a-InZnO (In:Zn = 1:1), O atom (bonded to 2 In and 2 Zn; 2.68 Å from the defect) at an O vacancy (charge +2; the missing O was bonded to 1 In and 3 Zn; nearest metals Zn at 2.3 Å, Zn at 2.3 Å, Zn at 2.5 Å, In at 2.5 Å and Zn at 3.0 Å); LAK on r2SCAN geometries (remark: such values missed their lab check; a learned potential made the glass); quadrupole coupling C_Q of ¹⁷O: -2.21 MHz
a-InGaZnO₄, O atom (of a hydroxyl; neighbours Zn at 1.94 Å (which has 4 O), In at 2.14 Å (6 O), Zn at 2.14 Å (5 O); H at 0.986 Å; 0.99 Å from the defect) at interstitial H (charge +1; as a hydroxyl; nearest metals In at 2.4 Å, Zn at 2.5 Å, Zn at 2.6 Å, In at 2.6 Å and Ga at 2.7 Å); HSE06 on r2SCAN geometries (remark: such values missed their lab check; a learned potential made the glass); quadrupole coupling C_Q of ¹⁷O: -4.73 MHz; field-gradient asymmetry η: 0.84
amorphous indium gallium zinc oxide with an atomic ratio of In:Ga:Zn = 2:1:2, O atom (bonded to 1 Ga and 3 Zn; 2.84 Å from the defect) at an O vacancy (charge 0; the missing O was bonded to 1 In, 1 Ga and 2 Zn; nearest metals Zn at 1.6 Å, Ga at 1.8 Å, Zn at 1.8 Å, In at 2.9 Å and Zn at 3.4 Å); LAK on r2SCAN geometries (remark: such values missed their lab check; a learned potential made the glass); quadrupole coupling C_Q of ¹⁷O: -2.81 MHz
amorphous In-Ga oxide (In:Ga = 1:5), O atom (bonded to 3 Ga at 1.83 to 1.90 Å), defect-free, quenched sample 1; r²SCAN (remark: such values missed their lab check; a learned potential made the glass); quadrupole coupling C_Q of ¹⁷O: 6.22 MHz; field-gradient asymmetry η: 0.33